Crystal	Case	Theory	Remark	Ea,rev (from separately adsorbed products) [eV]
the reaction SiH2I2* → SiHI2* + H* on Ni/Si-terminated NiSi(111) precovered with 2.6 PF3 per nm²	1.16 nm² cell	optB88-vdW//rev-vdW-DF2	the same calculation in rev-vdW-DF2 missed its lab check on clean surfaces' barriers; an adsorbed state may be short-lived; the barrier may be too high, as the path starts above the reactants' lowest state; the layer rearranges into a higher form than its reference, and a lower one may exist	2.00